| formula | symmetry | case | method | remark | result | expt. |
|---|---|---|---|---|---|---|
| Sc4Li3Zn | P4/mmm | - | PBEsol | - | elastic modulus C33 51.06 GPa; elastic modulus C44 33.48 GPa; Poisson's ratio from the Hill-averaged bulk and shear moduli 0.283; polycrystalline longitudinal sound velocity 5.146 km/s; transverse elastic wave velocity in the polycrystal 2.832 km/s; Debye temperature derived from elastic moduli 347.1 K | - |
| BaP2O4H4 | Ccce | uniaxial strain ε = -1% along [001] | BLYP+D3(BJ) | doubtful: it relaxed to a cell whose proportions differ from the given one's by over 8% | directional harmonic mean hole mass ⟨1/m_h*⟩⁻¹ 1.364 m0; strain energy 0.244 meV atom⁻¹; uniaxial stress (tension positive) -0.605 GPa | - |
| ordered InTe0.5Se0.5 | P-3m1 | - | evGW0@r2SCAN | - | computed minimum direct band gap 1.093 eV | - |
| TaV7 | I4/mmm | +3% shear strain between [001] and [100] | HSE06 | doubtful: the k-mesh, or the interpolation on it, may be too coarse | strain energy -1.924 meV atom⁻¹; shear stress τ -1.011 GPa | - |
| CaSF | C2/m | - | RPA@r2SCAN | - | E_f -2.78 eV/atom | - |
| DyCsSe2 | R-3m | constrained to the DyTlSe2 lattice | PBEsol+U+SOC | - | magnetic moment per atom 1.22 μ_B/atom | - |
| Ta2RuPt | Cmmm | - | WC | - | computed bandgap energy 0.00 eV | - |
| Sc4Sb2PS | P4/mmm | - | HSE06 | - | volume per atom 21.9 Å3/atom | - |
| YGeTaO6 | P312 | -2% (0001) biaxial strain | LDA | - | average electron effective mass 0.67 m0 | - |
| SrPdAl | P-62m | - | MS0 | - | volume per atom 22.5 Å3/atom | - |
| HgI | I4/mmm | -3% biaxial strain in the (001) plane | HSE06+D3 | - | lattice parameter a 4.896 Å; c-axis lattice parameter 11.76 Å; volumetric mass density 7.715 g/cm³; mean NN distance 2.693 Å; minimum first-shell distance around Hg 2.628 Å; longest Hg bond length in the first coordination shell 2.757 Å | unstrained HgI (tetragonal, I4/mmm): a = 4.92, c = 11.61 Å, density = 7.7 g/cm³ (X-ray density) |
| BaCuMnS3 | P21/m | - | SOGGA | - | density of states within about 0.4 eV of the Fermi energy 0.367 states/eV per atom; spin polarization near E_F 74.93 %; largest local spin magnetic moment μ_spin 3.590 μB | - |
| ordered PbSnAs0.5Sb1.5 | C2/m | - | PET-OMAD-S (machine-learned potential) | without LO-TO splitting | highest Γ-point phonon frequency 129 cm-1 | - |
| Ge2SiN4 | I-42d | uniaxial strain ε = +2% along [001] | PBEsol+D3(BJ) | - | computed bandgap energy 2.74 eV | - |
| hexagonal Mn3Sn | - | - | HSE12 | - | magnetic moment per atom 3.13 μ_B/atom | - |
| C16H8S3 | P212121 | - | vdW-DF-cx | doubtful: it includes the strain energy of another functional's geometry | E_f 0.09 eV/atom | - |
| α-AgSbS2 | C2/c | starting from the C2 structure | mBJ | - | computed minimum direct band gap 1.923 eV | band gap = 1.7 eV (miargyrite) |
| Cs2InBiI6 | R-3 | - | PBEsol | - | average electron effective mass 0.12 m0 | - |
| L11 PtCu | R-3m | -0.5% uniaxial strain along [11-20] | LDA | - | density of states within about 0.2 eV of the Fermi energy 0.407 states/eV per atom; avg. Fermi velocity v_F 7.641 10⁵ m/s; strain energy 0.337 meV atom⁻¹; uniaxial stress (tension positive) -1.515 GPa | - |
| CdHgZn6Te8 | Cm | +1.5% uniaxial strain along [010] | r2SCAN | - | lattice parameter a 29.93 Å; b-axis lattice constant 4.452 Å; c-axis lattice parameter 7.541 Å; volumetric mass density 5.895 g/cm³; mean NN distance 2.672 Å; minimum first-shell distance around Cd 2.782 Å | - |
| MgTiP2O8 | C2/m | - | PBEsol | - | E_f -2.65 eV/atom | - |
| Pd4Ag5 | C2/m | - | PET-MAD-S 1.6 (machine-learned potential) | without LO-TO splitting | highest Γ-point phonon frequency 183 cm-1 | - |
| TaCoIrAl5 | Pmm2 | - | PBEsol | - | lowest Γ-point phonon frequency excluding acoustic modes (imaginary reported as negative) 94.11 cm-1 | - |
| Pd2AgSn | P4/mmm | on the lattice of Pd2CuSn | PBEsol | - | mean NN distance 2.754 Å; ⟨d_NN⟩ (Ag site, 12-fold coordination) 2.773 Å | - |